DFT results

PBEsol+DMFT gives the (11-20) surface of 1T-PdSe2 [P-3m1] (3.8 Å film) a largest lasting moment of a d shell in the paramagnet of 0.050 μB, a largest instantaneous moment of a d shell of 0.835 μB and a mass enhancement of the quasiparticles of 1.052.

PBEsol+DMFT predicts that Mo<sub>6</sub>SbAs [Pm-3] has a largest lasting moment of a d shell in the paramagnet of 0.065 μB, a largest instantaneous moment of a d shell of 1.758 μB and a mass enhancement of the quasiparticles of 1.109.

PBEsol+DMFT gives Al<sub>3</sub>NiSc<sub>3</sub>Si<sub>2</sub> [P-62m] a largest lasting moment of a d shell in the paramagnet of 0.037 μB, a largest instantaneous moment of a d shell of 0.984 μB and a mass enhancement of the quasiparticles of 1.035.

PBEsol+DMFT gives Hg incorporated on the Ga sublattice (Hg<sub>Ga</sub>) in chromium gallium carbide MAX phase (on 1 of 8 sublattice sites) a largest lasting moment of a d shell in the paramagnet of 0.518 μB and a largest instantaneous moment of a d shell of 2.026 μB.

PBEsol+DMFT gives RuZr<sub>6</sub>Te<sub>2</sub> [P31m] a largest lasting moment of a d shell in the paramagnet of 0.056 μB and a largest instantaneous moment of a d shell of 1.518 μB.

PBEsol+DMFT predicts that La substituting for Ba (8-fold site) in Ba3Mn2S6 [Fmmm] (1 in 9) has a largest lasting moment of a d shell in the paramagnet of 3.790 μB and a largest instantaneous moment of a d shell of 3.931 μB.

PBEsol+DMFT predicts that TiCr<sub>2</sub>O<sub>4</sub> [Fddd] has a largest lasting moment of a d shell in the paramagnet of 3.851 μB and a largest instantaneous moment of a d shell of 3.917 μB.

PBEsol+DMFT gives NiPt<sub>2</sub>Co(110) surface [P4/mmm] (thickness t = 7.5 Å) a largest lasting moment of a d shell in the paramagnet of 1.859 μB and a largest instantaneous moment of a d shell of 2.004 μB.

PBEsol+DMFT gives a neutral Sb vacancy (site 1 of 3) in MgLa2Ni3Sb4 [P-4m2] (30-atom cell) a largest lasting moment of a d shell in the paramagnet of 0.090 μB and a largest instantaneous moment of a d shell of 0.948 μB.

PBEsol+DMFT predicts that a neutral Ti monovacancy (v<sub>Ti</sub>) in VTi<sub>3</sub>Te<sub>8</sub> [R-3m] (24-atom simulation cell) has a largest lasting moment of a d shell in the paramagnet of 1.958 μB and a largest instantaneous moment of a d shell of 2.538 μB.

PBEsol+DMFT gives the (010) surface of VMoO5 [Cm] (5.6 Å film) a largest lasting moment of a d shell in the paramagnet of 0.278 μB, a largest instantaneous moment of a d shell of 1.583 μB and a mass enhancement of the quasiparticles of 1.444.

PBEsol+DMFT gives the (010) surface of Co6Ga5Ge [Cmmm] (12.1 Å film) a largest lasting moment of a d shell in the paramagnet of 0.237 μB, a largest instantaneous moment of a d shell of 1.429 μB and a mass enhancement of the quasiparticles of 1.465.